Computed values

Q: What does PBE give for yttrium tantalate (P21, #4)?
A: The effective mass of electrons is 1.56 m0.

Task: estimate the WC result for Hf1 O6 Sn1 Sr2 (I4/m, #87).
Answer: effective mass of electrons 0.38 m0

Task: estimate the r²SCAN result for ordered Sn0.75Ge0.25O2 (C2/m, #12) (biaxially strained by +3% in the (001) plane).
Answer: effective mass of electrons 0.18 m0

Task: estimate the PBEsol result for Ge1 Hf2 N4 (Pm, #6).
Answer: effective mass of electrons 0.41 m0